Computed values

Compound & Symmetry & Theory & Result \\
\hline
Sr-Pt-In compound SrPt$_{3}$In$_{2}$ & P6/mmm, No. 191 & r2SCAN & mean Bader basin volume (Sr) 19.1 Å³; mean Bader basin volume (Pt) 24.1 Å³; mean Bader basin volume (In) 17.1 Å³ \\
Ti5RhGa6 & Immm & r2SCAN & mean Bader basin volume (Ti) 11.6 Å³; mean Bader basin volume (Rh) 18.9 Å³; mean Bader basin volume (Ga) 17.6 Å³ \\
Nowotny phase Nb$_{5}$Si$_{3}$N & - & r2SCAN & mean Bader basin volume (Nb) 13.6 Å³; mean Bader basin volume (Si) 17.6 Å³; mean Bader basin volume (N) 9.8 Å³ \\
beta-Ag$_{2}$CdI$_{4}$ & I$\bar{4}$2m, No. 121 & r2SCAN+rVV10 & mean Bader basin volume (Ag) 25.3 Å³; mean Bader basin volume (Cd) 23.1 Å³; mean Bader basin volume (I) 45.7 Å³ \\
La6SbAs3P2 & C2/m & r2SCAN+rVV10 & mean Bader basin volume (La) 23.1 Å³; mean Bader basin volume (Sb) 41.1 Å³; mean Bader basin volume (As) 36.0 Å³; mean Bader basin volume (P) 34.6 Å³ \\
Ag$_{2}$GeF$_{6}$ & P2$_{1}$/c, No. 14 & r2SCAN & mean Bader basin volume (Ag) 18.2 Å³; mean Bader basin volume (Ge) 5.4 Å³; mean Bader basin volume (F) 13.0 Å³ \\
MnFeRuGa & Cm & r2SCAN & mean Bader basin volume (Mn) 10.8 Å³; mean Bader basin volume (Fe) 11.9 Å³; mean Bader basin volume (Ru) 17.5 Å³; mean Bader basin volume (Ga) 12.5 Å³ \\
protactinium plutonium zirconium nitride (Pa$_{2}$Pu$_{3}$ZrN$_{6}$) & C2/m, No. 12 & r2SCAN & mean Bader basin volume (Pa) 16.9 Å³; mean Bader basin volume (Pu) 19.0 Å³; mean Bader basin volume (Zr) 12.0 Å³; mean Bader basin volume (N) 12.4 Å³ \\
chromium iridium boride (Cr$_{3}$IrB$_{3}$) & Cmcm, No. 63 & r2SCAN & mean Bader basin volume (Cr) 9.4 Å³; mean Bader basin volume (Ir) 17.1 Å³; mean Bader basin volume (B) 7.9 Å³ \\
titanium chromium silicide (TiCrSi) & Pnma, No. 62 & r2SCAN & mean Bader basin volume (Ti) 10.6 Å³; mean Bader basin volume (Cr) 12.7 Å³; mean Bader basin volume (Si) 19.1 Å³ \\
Tb-Mg-Ni compound Tb$_{2}$Mg$_{3}$Ni$_{2}$ & Cmmm, No. 65 & r2SCAN & mean Bader basin volume (Tb) 19.1 Å³; mean Bader basin volume (Mg) 22.2 Å³; mean Bader basin volume (Ni) 22.6 Å³ \\
Y-Ag-Au compound YAgAu$_{3}$ & P2$_{1}$/m, No. 11 & r2SCAN & mean Bader basin volume (Y) 13.9 Å³; mean Bader basin volume (Ag) 17.9 Å³; mean Bader basin volume (Au) 21.7 Å³ \\
K2GeTe4 & P21/c & r2SCAN+rVV10 & mean Bader basin volume (K) 23.0 Å³; mean Bader basin volume (Ge) 20.2 Å³; mean Bader basin volume (Te) 47.7 Å³ \\
Nd3Rh4Ge13 & Pm-3n & r2SCAN & mean Bader basin volume (Nd) 18.6 Å³; mean Bader basin volume (Rh) 18.1 Å³; mean Bader basin volume (Ge) 18.8 Å³ \\
Mg-Hf-Pt compound MgHf$_{2}$Pt$_{3}$ & Imma, No. 74 & r2SCAN & mean Bader basin volume (Mg) 6.0 Å³; mean Bader basin volume (Hf) 12.4 Å³; mean Bader basin volume (Pt) 25.6 Å³ \\
Sr2TiMoO6 & C2/m & r2SCAN+U & mean Bader basin volume (Sr) 15.7 Å³; mean Bader basin volume (Ti) 6.7 Å³; mean Bader basin volume (Mo) 10.1 Å³; mean Bader basin volume (O) 12.6 Å³ \\
AlHS & Pnnm, No. 58 & r2SCAN+rVV10 & mean Bader basin volume (Al) 5.5 Å³; mean Bader basin volume (H) 13.4 Å³; mean Bader basin volume (S) 32.1 Å³ \\
Zr$_{4}$In$_{2}$CP & P$\bar{3}$m1, No. 164 & r2SCAN & mean Bader basin volume (Zr) 15.4 Å³; mean Bader basin volume (In) 30.1 Å³; mean Bader basin volume (C) 16.0 Å³; mean Bader basin volume (P) 21.1 Å³ \\
strontium indium germanide (SrInGe) & Pnma, No. 62 & r2SCAN & mean Bader basin volume (Sr) 20.7 Å³; mean Bader basin volume (In) 28.8 Å³; mean Bader basin volume (Ge) 32.2 Å³ \\
K3Tb2ErO6 & C2/m & r2SCAN & mean Bader basin volume (K) 18.5 Å³; mean Bader basin volume (Tb) 14.2 Å³; mean Bader basin volume (Er) 13.0 Å³; mean Bader basin volume (O) 15.8 Å³ \\
tantalum tungsten boride (Ta$_{2}$WB$_{2}$) & P4/mbm, No. 127 & r2SCAN & mean Bader basin volume (Ta) 12.2 Å³; mean Bader basin volume (W) 15.7 Å³; mean Bader basin volume (B) 10.3 Å³ \\
Mg2Ag2Au3 & C2/m & r2SCAN & mean Bader basin volume (Mg) 6.0 Å³; mean Bader basin volume (Ag) 19.8 Å³; mean Bader basin volume (Au) 23.5 Å³ \\
rhodium tin antimonide (Rh$_{8}$SnSb$_{2}$) & Immm, No. 71 & r2SCAN & mean Bader basin volume (Rh) 15.9 Å³; mean Bader basin volume (Sn) 14.0 Å³; mean Bader basin volume (Sb) 17.6 Å³ \\
vanadium palladium germanide (V$_{2}$Pd$_{8}$Ge) & Immm, No. 71 & r2SCAN & mean Bader basin volume (V) 10.2 Å³; mean Bader basin volume (Pd) 16.7 Å³; mean Bader basin volume (Ge) 12.0 Å³ \\
CaMgRh2Ge2 & P4mm & r2SCAN & mean Bader basin volume (Ca) 14.1 Å³; mean Bader basin volume (Mg) 8.1 Å³; mean Bader basin volume (Rh) 19.2 Å³; mean Bader basin volume (Ge) 26.1 Å³ \\
Zn2GaAl6 & C2/m & r2SCAN & mean Bader basin volume (Zn) 17.4 Å³; mean Bader basin volume (Ga) 20.7 Å³; mean Bader basin volume (Al) 15.3 Å³ \\
Y-Ti-Zn compound YTiZn$_{4}$ & F$\bar{4}$3m, No. 216 & r2SCAN & mean Bader basin volume (Y) 15.8 Å³; mean Bader basin volume (Ti) 15.1 Å³; mean Bader basin volume (Zn) 17.7 Å³ \\
La2Ru2GaSn & Cm & r2SCAN & mean Bader basin volume (La) 22.7 Å³; mean Bader basin volume (Ru) 22.1 Å³; mean Bader basin volume (Ga) 20.6 Å³; mean Bader basin volume (Sn) 27.1 Å³ \\
lithium technetium hydride (Li$_{3}$TcH$_{6}$) & Pnnm, No. 58 & r2SCAN & mean Bader basin volume (Li) 3.4 Å³; mean Bader basin volume (Tc) 16.1 Å³; mean Bader basin volume (H) 7.7 Å³ \\
LiCa$_{2}$IO$_{6}$ & P2$_{1}$/c, No. 14 & r2SCAN & mean Bader basin volume (Li) 3.1 Å³; mean Bader basin volume (Ca) 11.6 Å³; mean Bader basin volume (I) 8.1 Å³; mean Bader basin volume (O) 13.8 Å³ \\
Y-Ni-Pt compound Y$_{4}$NiPt$_{3}$ & Pmm2, No. 25 & r2SCAN & mean Bader basin volume (Y) 15.6 Å³; mean Bader basin volume (Ni) 23.3 Å³; mean Bader basin volume (Pt) 29.3 Å³ \\
Pd-Au-Zn compound Pd$_{3}$Au$_{4}$Zn$_{4}$ & Immm, No. 71 & r2SCAN & mean Bader basin volume (Pd) 16.3 Å³; mean Bader basin volume (Au) 18.8 Å³; mean Bader basin volume (Zn) 10.9 Å³ \\